| Formula | Space group | System | Method | Remark | Result |
|---|---|---|---|---|---|
| trigonal Sn₂Pb₂SSe₃ | P3m1, no. 156 | 4.5 GPa | HSE06 | - | calculated minimum direct band gap 0.837 eV |
| WAu4 | I4/mmm | - | rMS-RPBEl | doubtful: it includes the strain energy of another functional's geometry | ΔE_f 0.15 eV/atom |
| cubic niobium disulphide | Pa-3, no. 205 | - | r²SCAN | doubtful: it includes the strain energy of another functional's geometry | energy per atom referenced to the R3m structure 408.2 meV/atom |
| monoclinic Y₆As₂Sb₃Bi | C2/m, no. 12 | -0.5% isotropic strain within the (001) plane | PET-OMAD-S (machine-learned potential) | - | strain energy per atom 0.456 meV/atom; average in-plane stress (tensile positive) -0.548 GPa |
| orthorhombic TiCo₃CuAl | Amm2, no. 38 | - | SOGGA | - | magnetic moment per atom 0.23 μ_B/atom |
| monoclinic Ca₂LaInS₄ | P2/m, no. 10 | -2.4% isotropic strain within the (001) plane | PBEsol | - | V/N 23.9 Å3/atom |
| tetragonal CuGa₂Te₄ | I-42m, no. 121 | I-42m symmetry prior to optimization | r²SCAN | - | bulk modulus B_0 35 GPa |
| tetragonal AgLiMnAsTe₄ | I-4, no. 82 | - | PBEsol+DMFT | - | long-time d-shell moment in the paramagnet (maximum over sites) 4.719 μB; largest unscreened (instantaneous) d-shell local moment 4.752 μB |